formula & space group & case & theory & result \\
\hline
CaAgBi & P63/mmc & holes & HSE06 with spin–orbit coupling & Seebeck coefficient (1e+18 cm⁻³ doping, 900 K) -67 μV K⁻¹; Seebeck coefficient (1e+19 cm⁻³ doping, 900 K) -66 μV K⁻¹; Seebeck coefficient (1e+20 cm⁻³ doping, 900 K) -46 μV K⁻¹; Seebeck coefficient (1e+21 cm⁻³ doping, 900 K) 41 μV K⁻¹ \\
silver fluorophosphate & C2/c & - & r2SCAN & Frohlich constant for electrons 2.81; electron polaron binding energy Ep 95 meV; electron effective mass including polaronic renormalisation 0.85 mₑ; effective LO phonon energy ħω_LO 33 meV \\
ZnMoN2 & P6_3/mmc & at 300 K & r2SCAN & median speed of heat-carrying phonons along the lowest-κ direction 3.4 km/s; median relaxation time of heat-carrying phonons along the lowest-κ direction 6.4 ps \\
Y2NiTiO6 & P2_1/c & at 600 K & r2SCAN+U & 50% thermal conductivity accumulation frequency 64 1/cm; 90% thermal conductivity accumulation frequency 219 1/cm \\